Simulation summary

Compound; Space group; Method; Remark; ω_max(Γ) [1/cm]
Ca4SiGe3; Cm; SevenNet-l3i5 (machine-learned potential); without LO-TO splitting; 258